gallium phosphide, Ta at an interstitial site (Ta$_{\mathrm{i}}$) / DFT-r2SCAN (remark: this charge state isn't settled) / distance from the Ta atom to its nearest neighbour, P (charge +4): 2.37 Å / distance from the Ta atom to its nearest neighbour, Ga (charge +2): 2.59 Å / distance from the Ta atom to its nearest neighbour, Ga (charge +1): 2.51 Å / distance from the Ta atom to its nearest neighbour, Ga (charge 0): 2.49 Å / distance from the Ta atom to its nearest neighbour, Ga (charge -1): 2.48 Å